At the SCAN level, HgSn₂Sr (Cmcm, #63) shows an electronic DOS in a window of about ±0.2 eV centered on the Fermi energy of 0.321 states/eV per atom. According to LAK, orthorhombic Ni₃Ta has an electronic DOS in a window of about ±0.2 eV centered on the Fermi energy of 0.583 states/eV per atom. According to TM, Se₂Te₄V₃ (P3m1, #156) has an electronic DOS in a window of about ±0.2 eV centered on the Fermi energy of 0.311 states/eV per atom, an electron spin polarization in an energy window around E_F of 32.82 % and a largest on-site spin moment of 1.197 Bohr magnetons. At the BEEF-vdW level, Hf4Ni3 (P6/mmm) shows an electronic DOS in a window of about ±0.2 eV centered on the Fermi energy of 0.815 states/eV per atom. According to SCAN, PdPtSi₂ (P2₁/m, #11) (biaxially strained by +3.6% in the (010) plane, cell otherwise fixed) has an electronic DOS in a window of about ±0.2 eV centered on the Fermi energy of 0.267 states/eV per atom. According to GGA-PBEsol, C₄HfPZr₄ (I4/mmm, #139) has an electronic DOS in a window of about ±0.2 eV centered on the Fermi energy of 0.207 states/eV per atom. According to DFT-LDA, AlCaLaSn (Amm2, #38) has an electronic DOS in a window of about ±0.2 eV centered on the Fermi energy of 0.579 states/eV per atom and an average Fermi velocity of 3.052 10⁵ m/s. At the r²SCAN+rVV10 level, AuNiSn₈ (C222, #21) shows an electronic DOS in a window of about ±0.2 eV centered on the Fermi energy of 0.370 states/eV per atom. At the r²SCAN level, aluminum antimonide (AlSb) (R3̄m, #166) (at a pressure of 4 GPa) shows an electronic DOS in a window of about ±0.2 eV centered on the Fermi energy of 0.477 states/eV per atom and an average Fermi velocity of 14.92 10⁵ m/s. According to HSE12, Mo₅NbW₄ (P4/mmm, #123) (remark: doubtful: the k-mesh, or the interpolation on it, may be too coarse) has an electronic DOS in a window of about ±0.2 eV centered on the Fermi energy of 0.398 states/eV per atom. At the r²SCAN level, Ti2CuAl2 (R3m) (-1% uniaxial strain along [0001]) shows an electronic DOS in a window of about ±0.2 eV centered on the Fermi energy of 0.649 states/eV per atom, an energy relative to the unstrained structure of 1.109 meV/atom and a tension-positive uniaxial stress of -2.334 GPa. At the MGGAC level, CCa₂IrZn (P4/mmm, #123) (at a pressure of 10 GPa) shows an electronic DOS in a window of about ±0.2 eV centered on the Fermi energy of 0.417 states/eV per atom. According to optB86b-vdW, molybdenum sesquisulfide (Mo₂S₃) (P2₁/m, #11) (+2.25% (001) biaxial strain) (remark: doubtful: the average over energy may be far from the value at the Fermi level itself, and can even change the other way) has an electronic DOS in a window of about ±0.2 eV centered on the Fermi energy of 0.434 states/eV per atom. According to HSE, IrNi4 (I4/mmm) has an electronic DOS in a window of about ±0.2 eV centered on the Fermi energy of 0.476 states/eV per atom, an electron spin polarization in an energy window around E_F of -33.48 % and a largest on-site spin moment of 1.004 Bohr magnetons. At the GGA-PBEsol level, CaNPt (P4₂/mmc, #131) (constrained to the BaPtN lattice) shows an electronic DOS in a window of about ±0.2 eV centered on the Fermi energy of 0.304 states/eV per atom, a G_Hill of 23.34 GPa, an isotropic Young's modulus in the Voigt–Reuss–Hill (VRH) scheme of 61.21 GPa, an elastic constant C11 of 213.7 GPa, an elastic constant C12 of 57.22 GPa and an elastic constant C13 of 3.70 GPa. At the LDA (VWN) level, Au₅Zn (P6̄2m, #189) shows an electronic DOS in a window of about ±0.2 eV centered on the Fermi energy of 0.280 states/eV per atom. According to SCAN, La2Li3AlPb4 (P-4m2) has an electronic DOS in a window of about ±0.2 eV centered on the Fermi energy of 0.119 states/eV per atom. At the rMS-RPBEl level, As₃Mo₂ (C2/m, #12) shows an electronic DOS in a window of about ±0.2 eV centered on the Fermi energy of 0.392 states/eV per atom. According to GGA-PBEsol, Co₃PdPt (Imm2, #44) has an electronic DOS in a window of about ±0.2 eV centered on the Fermi energy of 1.057 states/eV per atom, an electron spin polarization in an energy window around E_F of -68.44 % and a largest on-site spin moment of 1.845 Bohr magnetons. According to mBEEF, Cr₆MoNb (P4/mmm, #123) has an electronic DOS in a window of about ±0.2 eV centered on the Fermi energy of 0.529 states/eV per atom. At the DFT-LDA level, Fe₂In₂STe₃ (P3m1, #156) shows an electronic DOS in a window of about ±0.2 eV centered on the Fermi energy of 0.591 states/eV per atom, an electron spin polarization in an energy window around E_F of -0.62 % and a largest on-site spin moment of 2.059 Bohr magnetons. According to mBEEF, Ba₂CdIn₇ (P4̄m2, #115) has an electronic DOS in a window of about ±0.2 eV centered on the Fermi energy of 0.337 states/eV per atom. At the optB88-vdW level, PtS₂Se₂W (Cm, #8) shows an electronic DOS in a window of about ±0.2 eV centered on the Fermi energy of 0.504 states/eV per atom. At the rVV10 level, AgCoCuSn (Pmmm, #47) shows an electronic DOS in a window of about ±0.2 eV centered on the Fermi energy of 0.729 states/eV per atom and an average Fermi velocity of 3.421 10⁵ m/s.